{"formula": "Cu at the Σ5 (310)[001] symmetric tilt grain boundary in bcc Mo", "case": "substituting for Mo, 6.37 solute atoms per nm²", "xc": "r2SCAN + Landauer transport", "remark": "this method missed its lab check on pure metals' clean boundaries; the solute changed the boundary's structure; may not be converged", "excess specific resistance relative to the clean boundary [fΩ m²]": 0.296, "area-normalized resistance [fΩ m²]": 0.964, "average electron reflection coefficient [%]": 54.2, "areal Landauer conductance [×10¹⁵ S/m²]": 0.5622}
{"formula": "S at the Σ7 (111) twist grain boundary in fcc Cu", "case": "substituting for Cu, 2.58 solute atoms per nm²", "xc": "PBEsol + Landauer transport", "remark": "the same calculation in r2SCAN missed its lab check on pure metals' clean boundaries; the solute changed the boundary's structure; may not be converged", "excess specific resistance relative to the clean boundary [fΩ m²]": 0.237, "area-normalized resistance [fΩ m²]": 0.343, "average electron reflection coefficient [%]": 27.6, "areal Landauer conductance [×10¹⁵ S/m²]": 0.8055}